* gaseous Mn(C12H28NP2S2)2 (C12H28NP2S2 has SMILES CC(C)P(=S)(N=P([S-])(C(C)C)C(C)C)C(C)C), derived from the crystal (space group P-1, 2 formula units per primitive cell): r2SCAN on an unrelaxed geometry taken from a crystal energy of the S = 3/2 state relative to the S = 5/2 state 174 kJ/mol, energy of the S = 1/2 state relative to the S = 5/2 state 220 kJ/mol